{"compound": "(100) surface of HfF₄ with one extra HfF₄ unit", "system": "reaction Hf(HCOO)4* → Hf(HCOO)4(g) at the added Hf atom (originally bonded to 6 F), cell area 1.52 nm²", "method": "ωB97M-V//r²SCAN+rVV10", "remark": "not checked against measurements", "ΔE_des of the etch product [eV]": 3.89}
{"compound": "monoclinic ZrO2", "space_group": "P21/c", "system": "Hf on Zr's site next to Si on Zr's site, charge -1, spin 1/2, about C1 symmetry, nucleus: O with 1 Si at 1.66 Å, 1 Hf at 2.12 Å and 1 Zr at 2.22 Å, 1.66 Å from the atom with the most spin", "method": "HSE06", "¹⁷O A-tensor eigenvalue of smallest magnitude [MHz]": -53.5, "¹⁷O A-tensor eigenvalue of intermediate magnitude [MHz]": -55.0, "largest-magnitude principal value of the ¹⁷O hyperfine tensor [MHz]": -80.6, "core correction A_1c to the ¹⁷O Fermi-contact hyperfine coupling [MHz]": 5.55}
{"compound": "transition state of the gas-phase protolysis Cu(dmap)2 + HN(CH3)2 → Cu(N(CH3)2)(dmap) + Hdmap", "system": "doublet path; Hdmap: 1-dimethylamino-2-propanol, dmap: 1-dimethylamino-2-propoxide", "method": "ωB97X-D3(BJ)", "H···O separation in the nascent bond [Å]": 1.16, "Mayer bond order between the bond-forming H and O atoms": 0.55}
{"compound": "F-terminated m-HfO₂(1̄11) (18.3 F nm⁻²)", "system": "ligand transfer F* + In(CH3)3 → CH3* + InF(CH3)2, which hands CH3 to a top Hf atom (originally bonded to 5 F and 3 O), cell area 1.31 nm²", "method": "rev-vdW-DF2//r²SCAN+rVV10", "remark": "r2SCAN+rVV10 missed its lab check on barriers; a barrierless path may exist; a lower path may exist; a more strongly bound state lies off this path; the starting site has a lower form; the surface is metastable, as it has a lower form", "max_(i<j) (E_j − E_i) along the reaction path, including desorption [eV]": 1.91}
{"compound": "bare Rh(111)", "system": "band of the in-plane vibration of H bonded to three Rh (the higher in wavenumber of 2 such; one mode per cell) at the reacting site before the step OMe* + H* → MeOH (earlier: MeOH dissociates at a bond to H), 1.0 nm² cell", "method": "r²SCAN+rVV10", "remark": "not checked against measurements", "IR intensity per cell from the dynamic dipole normal to the surface [km/mol]": 0.1}
{"compound": "amorphous ternary oxide containing indium and gallium in a mole ratio of 3 to 1", "system": "O atom (bonded to 2 In and 1 Ga; 3.34 Å from the defect) at an O vacancy holding one H (charge +1; as H on metal; the missing O was bonded to 3 In and 1 Ga; nearest metals In at 2.1 Å, In at 2.1 Å, Ga at 2.4 Å, In at 2.6 Å and In at 3.6 Å)", "method": "r2SCAN", "remark": "such values missed their lab check; a learned potential made the glass", "¹⁷O C_Q [MHz]": 4.73, "asymmetry parameter η of the electric field gradient tensor": 0.53}
{"compound": "NbC", "space_group": "Fm-3m", "system": "interstitial Sb", "method": "optB86b-vdW on r²SCAN geometries", "remark": "not checked against measurements; it pushes an atom of C off its site", "solution energy of Sb relative to bulk Sb [eV]": 11.21}
{"compound": "diamond-cubic Ge", "space_group": "#227", "system": "bismuth-vacancy complex (BiGe–VGe), at the measured lattice, charge 0, spin 1/2, about Cs symmetry, nucleus: Bi with 3 Ge at 2.76 to 2.77 Å, part of the defect, 3.28 Å from the atom with the most spin", "method": "r²SCAN on HSE06 geometries", "remark": "probably depends on the cell's size; sensitive to the k-mesh", "spin density integrated over the atom's Voronoi cell [electrons]": -0.005}
{"compound": "Zn2SnO4 (P4122) with Ta on 12.5% of the Sn sites (1.5×10²¹ cm⁻³)", "system": "periodic array of neutral dopants, at the undoped r2SCAN lattice, no spin-orbit coupling", "method": "HSE06 on r²SCAN geometries", "remark": "this method missed its lab check", "theoretical doping-induced band gap change between the host-like band edges [eV]": 0.008}
{"compound": "the reaction Al(N(CH3)2)2I* → Al(N(CH3)2)I* + N(CH3)2* on Al/Cu-terminated η2-CuAl(001) (axes b < c < a)", "method": "harmonic transition-state theory on RPBE//rev-vdW-DF2", "remark": "the barrier may be too low, as DFT didn't follow the whole path", "log10 of the rate constant of the forward reaction in s⁻¹ at 200 °C": 4.1, "log10 of the rate constant of the forward reaction in s⁻¹ at 300 °C": 5.8, "log10 of the rate constant of the forward reaction in s⁻¹ at 400 °C": 7.0, "log10 of the reverse rate coefficient in s⁻¹ per surface site at 300 °C, for unit coverages of the reacting species": 5.9, "log10 γ at 300 °C, γ = reaction probability per gas-surface collision": -1.2}
{"compound": "clean (0001)-oriented cobalt surface", "system": "recoil ejection of Co from the surface, 6.708 eV of kinetic energy imparted along the outward normal to the outermost Co, bound to the surface by 9 Co–Co bonds, 0.63 nm² supercell at 0 K, one MD run", "method": "r²SCAN molecular dynamics", "restoring force on Co at 12.77 fs [eV/Å]": 1.19, "restoring force on Co at 23 fs [eV/Å]": 1.77, "restoring force on Co at 36.3 fs [eV/Å]": 2.11, "restoring force on Co at 48.68 fs [eV/Å]": 2.05, "restoring force on Co at 65.88 fs [eV/Å]": 1.83, "restoring force on Co at 86.93 fs [eV/Å]": 1.42}
{"compound": "silicon vacancy near the interface of SiO₂ with the (001) surface of relaxed Si₀.₂₅Ge₀.₇₅", "system": "depth 8.0 Å in Si₀.₂₅Ge₀.₇₅ from interface 1, site bonded to 3 Ge and 1 Si, E_F at VBM of Si₀.₂₅Ge₀.₇₅, relative to Si", "method": "HSE06", "remark": "one site in one model; includes a wider rearrangement of the stack; the carrier is trapped on other atoms nearby; not converged with the cell's size; not checked against measurements", "defect formation energy E_f for q = +1 [eV]": 3.41}
{"compound": "bilayer of a-Al₂O₃ on top of a-In₃GaZn₂O₈", "system": "Al atom (bonded to 4 O at 1.77 to 1.82 Å; 2.1 Å from the defect's centre; 2.8 Å into the amorphous Al2O3 from the interface) at an O vacancy (charge +2; 3.3 Å into the amorphous Al2O3 from the interface) in a stack", "method": "PBEsol ΔSCF on HSE06 geometries", "remark": "atoms' shifts narrowly missed their lab check; one small model of the interface; includes a wider rearrangement of the stack; the frozen core made Al's shifts 12% off in test molecules", "ΔBE(Al 2p) vs. the interior mean of defect-free amorphous Al₂O₃ [eV]": 0.91, "initial-state contribution to the Al 2p core-level shift relative to the mean line position inside defect-free amorphous Al₂O₃ [eV]": 0.97, "final-state contribution to the Al 2p core-level shift relative to the mean line inside defect-free amorphous Al₂O₃ [eV]": -0.06}
{"compound": "4H-SiC", "space_group": "P63mc", "system": "Nb on Si's site, in its lowest form at each charge", "method": "HSE06", "remark": "not checked against measurements", "Ω_rel for q = -1 with E_F at the valence-band maximum [Å3]": 9.6, "trace of the relaxation volume tensor for q = -1, E_F at the CBM [Å3]": 9.2, "gradient of formation energy against tensile biaxial strain, (001) plane, charge -1, p-type limit (E_F at VBM) [meV/%]": -304, "dE_f/dε (uniaxial stress ∥ [100], tensile ε > 0, q = -1, E_F = E_VBM) [meV/%]": -120}
{"compound": "polar Pca2₁ phase of HfO₂ with 6.25 cat.% Ca and compensating vacancies on 3.12% of O sites", "system": "ε = 0% (biaxial), (001) film, Hf₃₀Ca₂O₆₂ SQS supercell, uniform P reversal, spacer and polar layers trading places", "method": "LDA", "remark": "not checked against measurements", "polarization reversal barrier [meV per formula unit]": 67.8, "reaction energy of polarization switching, E_final − E_initial, without dopant rearrangement [meV per formula unit]": 47.7, "half the switched polarization along c [μC/cm2]": 49.4}
{"compound": "gaseous AlCl(NMe2)", "system": "name: chloro(dimethylamido)aluminium", "method": "binary-encounter-Bethe (BEB) theory on Hartree-Fock orbitals with an ωB97M-V threshold", "remark": "this method missed its lab check", "maximum total electron ionization cross section σ_max [Å²]": 13.7}
{"compound": "the reaction CHCC* → CH* + C2* on Sc/Si-terminated ScSi(010) (axes c < a < b)", "method": "r²SCAN+rVV10//rev-vdW-DF2", "remark": "not checked against measurements", "reaction energy for separately adsorbed reactants and products [eV]": 0.22}
{"compound": "thermal (plasma-free) ALD of Pt on Pt(111), PtF₆ + B₂H₆ chemistry", "system": "doses: 10 Pa for 2 s then 100 Pa for 10 s, with 5 s purges", "method": "a mean-field microkinetic model on RPBE//rev-vdW-DF2 (worse than guessing on published processes)", "remark": "this model missed its lab check; depends on steps whose barriers are unknown; saturation is unsure, as dense layers rebuild the surface; no growth of Pt; that may be false, as this functional puts deposition too far uphill", "net growth per cycle (GPC) of Pt at 100 °C [atoms/nm²]": -0.013}
{"compound": "F-terminated m-HfO₂(1̄11) (18.3 F nm⁻²)", "system": "reaction HfBr* + F* + SiBr4(g) → HfBr2* + SiFBr3(g) at a top Hf atom (originally bonded to 6 F; already out on the surface, 6.3 Å from its lattice site), reconstructed surface, 1.31 nm² cell", "method": "HSE06-D3(BJ)//r²SCAN+rVV10", "remark": "not checked against measurements; the surface has many rebuilt forms, and lower ones may exist; the surface is metastable, as it has a lower form", "ΔE_rxn for the ligand-uptake step [eV]": -0.29}
{"compound": "gaseous InBr2I", "system": "name: dibromoiodoindium", "method": "binary-encounter-Bethe (BEB) theory on Hartree-Fock orbitals with an ωB97M-V threshold", "remark": "this method missed its lab check", "maximum total electron ionization cross section σ_max [Å²]": 16.0}
{"compound": "interstitially incorporated O close to where the SiO₂ film meets the Si(001) substrate in model 3", "system": "2.4 Å inside a-SiO₂ from interface 1, Si coordination number 2 (q = 0) and 2 (q = -2)", "method": "TASK", "remark": "one site in one model; the defect moves or rebonds away from this site; its depth differs with its charge; the same calculation in HSE06 missed its lab check", "effective Hubbard correlation energy U of the defect at charge -1 [eV]": 0.55}
{"compound": "aqueous conversion of [TeO(C2H5NO2)(OH)2] (seesaw, singlet, ligand bound by 1 carboxyl O, protonated at amine N) to [Te(C2H5NO2)(OH)4] (square pyramidal, singlet, ligand bound by 1 carboxyl O, protonated at amine N)", "system": "balanced by liquid water; ligand, in any protonation state: glycinate", "method": "LC-ωPBE-D3(BJ)/SMD//B3LYP-D4 with no outer waters", "remark": "not checked against measurements", "standard Gibbs free energy change at 25 °C [kJ/mol]": 29.9}
{"compound": "aluminum-doped rocksalt Zn₀.₆₇Mg₀.₃₃O, dopant site fraction 8.33%, compensating cation-vacancy site fraction 4.17%", "system": "stress-free, Zn₂₆Mg₁₆Al₄O₄₈ SQS supercell, one configuration", "method": "r²SCAN+rVV10", "V/N_cation [Å3]": 18.63}
{"compound": "the gas-phase protolysis Al(CH3)(NH2)Cl + NH3 → Al(NH2)2Cl + CH4", "method": "ωB97M-V//ωB97X-D3(BJ)", "remark": "this method missed its lab check on activation energies", "enthalpic barrier at 298 K from infinitely separated reactants along the singlet reaction path [kJ/mol]": 35.2}
{"compound": "amorphous indium gallium zinc oxide with an atomic ratio of In:Ga:Zn = 3:1:1", "system": "O atom (bonded to 3 In; 3.07 Å from the defect) at an O vacancy holding one H (charge -1; as H on metal; the missing O was bonded to 2 In and 1 Ga; nearest metals In at 2.0 Å, Ga at 2.2 Å, In at 2.3 Å, In at 3.4 Å and Ga at 3.6 Å)", "method": "LAK on r²SCAN geometries", "remark": "such values missed their lab check; a learned potential made the glass; metals trap two of the electrons, and in HSE06 such forms are almost never as stable as charge +1", "¹⁷O C_Q [MHz]": 4.09}
{"compound": "interstitial La in a-SiOₓ with stoichiometry parameter x = 1.75", "system": "charge state +3, averaged over the lowest-energy site in each cell", "method": "r2SCAN", "remark": "this method missed its lab check; the glass is a bond-switching model", "shortest interatomic distance from La [Å]": 2.48}
{"compound": "Si–N bond cleavage by aqueous HF₂⁻ in the silicon nitride cluster model SiF₃-NHSiH₃", "system": "4 additional explicit H₂O, etchant at 1 mol L⁻¹, associative reaction path", "method": "r²SCAN-D4/SMD//B3LYP-D4", "remark": "this method missed its lab check; ωB97M-V's Si-N barriers are far below those from measured etch rates", "activation free energy at 25 °C (largest rise from the reactants or any earlier minimum) [kJ/mol]": 27.8, "lg(k/s⁻¹) per bond from Eyring theory at 25 °C and c(etchant) = 1 mol/L": 7.9}
{"compound": "bare Ru(0001)", "system": "band of the C-C stretch of CH3 bonded to C (2 modes per cell) at the reacting site after the step ZnEt2 → ZnEt* + Et*, 1.0 nm² cell", "method": "PBEsol", "remark": "the product may have lower forms", "average length of the stretching bonds [Å]": 1.527}
{"compound": "HfSiO₄", "space_group": "#141", "system": "palladium replacing silicon (PdSi)", "method": "r²SCAN with HSE06 band edges", "lowest value of q among the stable charge states [e]": -4}
{"compound": "In–P bond cleavage in In(OH)₂(H₂O)-PH₂ (a cluster model of InP) by OH⁻ in aqueous solution", "system": "1 further explicit water, etchant at 1 mol/L, an alternative to the lowest path found, hydrolysis", "method": "r²SCAN-D4/SMD//B3LYP-D4", "remark": "this method missed its lab check; the vibrations don't confirm a saddle; the metal has fewer neighbors than in many solids, so may react far more easily than its film; the metal may hold too few waters; with so few waters the barrier may be far off; ωB97M-V's barriers on metals are below measured ones", "activation free energy at 25 °C (largest rise from the reactants or any earlier minimum) [kJ/mol]": 108.0}
{"compound": "4H-SiC (space group P6₃mc) in which Cd replaces 6.25% of the Si atoms (3.0×10²¹ cm⁻³)", "system": "charge-neutral periodic doping, hexagonal site bonded to 4 carbon atoms, cell fixed to the undoped r2SCAN lattice, dopant site symmetry 3m, no spin-orbit interaction", "method": "r2SCAN", "remark": "not checked against measurements; another form is close in energy, and other methods may prefer it; the valence band edge is ill-defined", "dopant-induced shift ΔE of the lowest-lying sublevel of the majority-spin valence-band edge [eV]": -0.242, "spectral weight of the lowest component of the split valence band maximum in the majority-spin channel [%]": 67, "majority-spin VB edge shift (doped − undoped), second-lowest split level [eV]": 0.894, "majority-spin spectral weight of the second-lowest VBM sublevel [%]": 21}
{"compound": "oxygen vacancy with incorporated selenium near the interface between amorphous SiO₂ and the amorphous InGaZnO₄ beneath it", "system": "z = 1.3 Å into amorphous InGaZnO₄, with z = 0 at interface 1", "method": "HISS", "remark": "one site in one model; a metastable level in HSE06; the glass itself may hold the carrier; includes a wider rearrangement of the stack; an unsure charge correction; the same calculation in HSE06 missed its lab check", "(+4/+3) charge transition level above the VBM of amorphous InGaZnO₄ [eV]": 3.17}